{"formula": "Ta₂Ir₂InSb", "sg": "No. 122", "case": "T = 300 K", "xc": "r2SCAN", "κL,a [W m⁻¹ K⁻¹]": 17, "LTC along the b-axis [W m⁻¹ K⁻¹]": 17, "lattice thermal conductivity along the c axis [W m⁻¹ K⁻¹]": 15}
{"formula": "potassium thioarsenite", "sg": "No. 198", "xc": "r²SCAN+rVV10 and r²SCAN", "frequency of the most intense IR-active phonon [cm^-1]": 327, "integrated intensity of the strongest infrared absorption band [km/mol]": 665, "total infrared intensity [km/mol]": 1288, "wavenumber of the highest-lying longitudinal polar phonon [cm^-1]": 367}
{"formula": "SrLaNiRuO6", "sg": "Pc", "xc": "r²SCAN+U", "remark": "without LO-TO splitting", "highest optical phonon frequency at Γ [cm^-1]": 714}
{"formula": "MgCdTe₂", "sg": "No. 156", "xc": "r²SCAN and r²SCAN+rVV10", "static dielectric constant": 9}
{"formula": "KAgTe", "sg": "P63/mmc", "case": "at 300 K", "xc": "r²SCAN+rVV10", "lattice thermal conductivity (kL) [W m⁻¹ K⁻¹]": 1.4, "lattice thermal conductivity κl in the absence of isotopic disorder [W m⁻¹ K⁻¹]": 1.4, "lattice thermal conductivity at a crystallite size of 100 nm [W m⁻¹ K⁻¹]": 1.0, "phonon thermal diffusivity Dph [mm²/s]": 1.1, "heat capacity at constant volume (Cv) [MJ/(m³ K)]": 1.32, "mode-heat-capacity-weighted average anharmonic linewidth as a percentage of frequency": 5.3}
{"formula": "MgCdO₂", "sg": "No. 166", "case": "T = 600 K", "xc": "r2SCAN", "phonon frequency below which 50% of the heat is carried for a grain size of 100 nm [cm^-1]": 110, "phonon frequency below which 90% of the heat is carried for a grain size of 100 nm [cm^-1]": 331}
{"formula": "cadmium(II) selenide", "sg": "No. 186", "case": "electrons in the conduction band", "xc": "HSE06 + SOC", "thermopower S with 1e+18 carriers/cm³ at 900 K [μV K⁻¹]": -365, "thermopower S with 1e+19 carriers/cm³ at 900 K [μV K⁻¹]": -181, "thermopower S with 1e+20 carriers/cm³ at 900 K [μV K⁻¹]": -64}
{"formula": "defect chalcopyrite zinc indium telluride", "xc": "r²SCAN+rVV10 and r²SCAN", "16 component of the elastic stiffness tensor in Voigt notation [GPa]": 0.3}
{"formula": "Cs₇Cd₃Br₁₃", "sg": "No. 140", "xc": "r²SCAN+rVV10", "rms displacement of Cs along c at 298 K [Å]": 0.175, "rms thermal displacement of Cs atoms normal to the c axis at 298 K [Å]": 0.208, "rms displacement of Cd along c at 298 K [Å]": 0.143, "rms thermal displacement of Cd atoms normal to the c axis at 298 K [Å]": 0.174, "rms displacement of Br along c at 298 K [Å]": 0.186, "rms thermal displacement of Br atoms normal to the c axis at 298 K [Å]": 0.205}
{"formula": "Zn₅In₂S₈", "sg": "No. 119", "xc": "r2SCAN", "ordinary index of refraction no (E ⊥ c)": 2.356, "refractive index for light polarized along the c axis": 2.362}
{"formula": "cubic magnesium fluorozirconate", "xc": "r2SCAN", "computed smallest valence-to-conduction band separation at the same k-point [eV]": 7.59}
{"formula": "AgZn₂AlSe₄", "sg": "No. 121", "case": "valence-band holes", "xc": "r²SCAN + SOC", "thermopower S with 1e+18 carriers/cm³ at 900 K [μV K⁻¹]": 748, "thermopower S with 1e+19 carriers/cm³ at 900 K [μV K⁻¹]": 551, "thermopower S with 1e+20 carriers/cm³ at 900 K [μV K⁻¹]": 356, "thermopower S with 1e+21 carriers/cm³ at 900 K [μV K⁻¹]": 183}